compound  symmetry  system  functional  volume [Å³/atom]
tetragonal Ba2ScBiN6 (barium scandium bismuth nitride)  #123  (1+1) SL  r2SCAN+SOC  16.1
InGaP2  P-421m  2 + 2 superlattice  PBEsol  23.8
Ti4CO2N  P4/mmm  1 + 1 superlattice  r2SCAN  9.8
TaMoVCrC2  Pm  2 + 2 superlattice  HSE06  11.5